vdW-DF-cx run on Ga2AsSb (Pmc21), (010) surface, 7.3 Å film finished: electron affinity χ = 3.99 eV
GGA-PBEsol run on SnGe₂SeTe₂ (P3m1) finished: E_form = -0.19 eV/atom
GGA-PBE run on Ni (Fm3̄m), (001) surface plane, film thickness 3.5 Å finished: mean density of states in a window of roughly ±0.2 eV centred on E_F = 1.717 states/eV per atom, spin polarisation in the vicinity of the Fermi level = -78.13 %, highest spin moment of any atom = 0.707 μ_B
GGA-PBEsol run on Fe₃CoPdNi (P4mm) finished: mean density of states in a window of roughly ±0.4 eV centred on E_F = 0.947 states/eV per atom, spin polarisation in the vicinity of the Fermi level = -56.62 %, highest spin moment of any atom = 2.880 μ_B
PBE+D2 run on In2Ga2SSe3 (P3m1) (remark: doubtful: it includes the strain energy of another functional's geometry) finished: E_form = -0.44 eV/atom
GGA-PBEsol run on ordered CdS₀.₅Se₀.₅ (P3m1), neutral vacant selenium site (site 1 of 2), 32 atoms per supercell, pure elements as reference finished: formation energy E_f = 2.60 eV
HSE06 run on In3P2As (P3m1) finished: calculated min. direct gap = 1.186 eV
PBE0@PBE run on ordered GeTe₀.₅Se₀.₅ (Pmc2₁), two-dimensional (2D) nanosheet, number of layers: 2 (remark: doubtful: the cells may differ in a second way, such as a distortion that only some of them made, so their differences needn't come from the stated change) finished: calculated band-gap energy = 1.44 eV